DFT results

Calculations on an Al atom (bonded to 4 O at 1.77 to 1.98 Å and 1 Si at 2.58 Å; 1.5 Å from the defect's centre; 0.2 Å into the amorphous Al2O3 from the interface) at an O vacancy (charge 0; 0.5 Å into the amorphous SiO2 from the interface) in a stack of amorphous Al2O3 film on amorphous SiO2 with HSE06 (remark: one small model of the interface) yield an intrinsic-atomic-orbital (IAO) charge of Al (ground state) of 1.04 e.